Simulation summary

Q: What does scalar-relativistic LDA give for a free pair of neutral tellurium and iridium atoms (lowest electronic state found, head-on collision, by centre-of-mass energy) (remark: not checked against measurements; lacks spin-orbit coupling, which matters here)?
A: The turning-point distance for a collision energy of 1 eV is 1.834 Å, the turning-point distance for a collision energy of 3 eV is 1.784 Å, the turning-point distance for a collision energy of 10 eV is 1.668 Å, the turning-point distance for a collision energy of 30 eV is 1.497 Å and the turning-point distance for a collision energy of 100 eV is 1.254 Å.

Q: What does scalar-relativistic MP2 give for a free pair of neutral gallium and barium atoms (lowest electronic state found, head-on collision, by centre-of-mass energy) (remark: not checked against measurements)?
A: The turning-point distance for a collision energy of 1000 eV is 0.660 Å and the turning-point distance for a collision energy of 3000 eV is 0.4676 Å.

Q: What does scalar-relativistic PBE0 give for a free pair of neutral silver and rhenium atoms (lowest electronic state found, head-on collision, by centre-of-mass energy) (remark: not checked against measurements)?
A: The turning-point distance for a collision energy of 300 eV is 0.966 Å, the turning-point distance for a collision energy of 1000 eV is 0.733 Å and the turning-point distance for a collision energy of 3000 eV is 0.540 Å.

Q: What does scalar-relativistic PBE0 give for an isolated pair of neutral Co and Xe atoms (lowest electronic state found, head-on collision, by centre-of-mass energy) (remark: not checked against measurements)?
A: The turning-point distance for a collision energy of 1000 eV is 0.627 Å and the turning-point distance for a collision energy of 3000 eV is 0.4508 Å.

Q: What does scalar-relativistic r²SCAN give for a free pair of neutral cobalt and lutetium atoms (lowest electronic state found, head-on collision, by centre-of-mass energy) (remark: not checked against measurements)?
A: The turning-point distance for a collision energy of 300 eV is 0.834 Å, the turning-point distance for a collision energy of 1000 eV is 0.633 Å and the turning-point distance for a collision energy of 3000 eV is 0.4605 Å.

Q: What does scalar-relativistic Hartree-Fock give for a free pair of neutral calcium and antimony atoms (lowest electronic state found, head-on collision, by centre-of-mass energy) (remark: not checked against measurements)?
A: The turning-point distance for a collision energy of 1 eV is 2.504 Å, the turning-point distance for a collision energy of 3 eV is 2.255 Å, the turning-point distance for a collision energy of 10 eV is 1.843 Å, the turning-point distance for a collision energy of 30 eV is 1.496 Å, the turning-point distance for a collision energy of 100 eV is 1.158 Å and the turning-point distance for a collision energy of 300 eV is 0.860 Å.

Task: estimate the scalar-relativistic ωB97M-V result for a free pair of neutral sulfur and chromium atoms (lowest electronic state found, head-on collision, by centre-of-mass energy) (remark: not checked against measurements).
Answer: turning-point distance for a collision energy of 1000 eV 0.4632 Å and turning-point distance for a collision energy of 3000 eV 0.305 Å

Q: What does scalar-relativistic MP2 give for a free pair of neutral nitrogen and krypton atoms (lowest electronic state found, head-on collision, by centre-of-mass energy) (remark: not checked against measurements)?
A: The turning-point distance for a collision energy of 1 eV is 2.258 Å, the turning-point distance for a collision energy of 3 eV is 1.833 Å, the turning-point distance for a collision energy of 10 eV is 1.328 Å, the turning-point distance for a collision energy of 30 eV is 1.084 Å, the turning-point distance for a collision energy of 100 eV is 0.842 Å and the turning-point distance for a collision energy of 300 eV is 0.616 Å.

Task: estimate the scalar-relativistic CCSD(T) result for an isolated pair of neutral Mg and Cs atoms (lowest electronic state found, head-on collision, by centre-of-mass energy) (remark: not checked against measurements).
Answer: turning-point distance for a collision energy of 1000 eV 0.541 Å and turning-point distance for a collision energy of 3000 eV 0.3619 Å

Task: estimate the scalar-relativistic r²SCAN result for a free pair of neutral vanadium and cobalt atoms (lowest electronic state found, head-on collision, by centre-of-mass energy) (remark: not checked against measurements; r2SCAN's free V atom has a configuration that isn't the lowest in CCSD(T); r2SCAN's free Co atom has a configuration that isn't the lowest in CCSD(T)).
Answer: turning-point distance for a collision energy of 1 eV 1.455 Å, turning-point distance for a collision energy of 3 eV 1.383 Å, turning-point distance for a collision energy of 10 eV 1.254 Å, turning-point distance for a collision energy of 30 eV 1.097 Å and turning-point distance for a collision energy of 100 eV 0.889 Å

Task: estimate the scalar-relativistic PBE0 result for a free pair of neutral helium and thallium atoms (lowest electronic state found, head-on collision, by centre-of-mass energy) (remark: not checked against measurements; lacks spin-orbit coupling, which matters here).
Answer: turning-point distance for a collision energy of 1 eV 1.898 Å, turning-point distance for a collision energy of 3 eV 1.584 Å, turning-point distance for a collision energy of 10 eV 1.253 Å, turning-point distance for a collision energy of 30 eV 0.976 Å and turning-point distance for a collision energy of 100 eV 0.700 Å

Q: What does scalar-relativistic ωB97M-V give for an isolated pair of neutral Fe and Ag atoms (lowest electronic state found, head-on collision, by centre-of-mass energy) (remark: not checked against measurements)?
A: The turning-point distance for a collision energy of 1000 eV is 0.606 Å and the turning-point distance for a collision energy of 3000 eV is 0.4299 Å.

Q: What does scalar-relativistic LDA give for an isolated pair of neutral S and Ar atoms (lowest electronic state found, head-on collision, by centre-of-mass energy) (remark: not checked against measurements)?
A: The turning-point distance for a collision energy of 1000 eV is 0.4384 Å and the turning-point distance for a collision energy of 3000 eV is 0.2773 Å.

Q: What does scalar-relativistic LDA give for a free pair of neutral chlorine and molybdenum atoms (lowest electronic state found, head-on collision, by centre-of-mass energy) (remark: not checked against measurements)?
A: The turning-point distance for a collision energy of 1000 eV is 0.546 Å and the turning-point distance for a collision energy of 3000 eV is 0.3737 Å.

Q: What does scalar-relativistic CCSD(T) give for a free pair of neutral titanium and barium atoms (lowest electronic state found, head-on collision, by centre-of-mass energy) (remark: not checked against measurements)?
A: The turning-point distance for a collision energy of 100 eV is 1.143 Å, the turning-point distance for a collision energy of 300 eV is 0.874 Å, the turning-point distance for a collision energy of 1000 eV is 0.615 Å and the turning-point distance for a collision energy of 3000 eV is 0.4339 Å.

Task: estimate the scalar-relativistic r²SCAN result for an isolated pair of neutral Cl and Ti atoms (lowest electronic state found, head-on collision, by centre-of-mass energy) (remark: not checked against measurements; r2SCAN's free Ti atom has a configuration that isn't the lowest in CCSD(T)).
Answer: turning-point distance for a collision energy of 1 eV 1.635 Å, turning-point distance for a collision energy of 3 eV 1.570 Å, turning-point distance for a collision energy of 10 eV 1.423 Å, turning-point distance for a collision energy of 30 eV 1.213 Å, turning-point distance for a collision energy of 100 eV 0.931 Å and turning-point distance for a collision energy of 300 eV 0.707 Å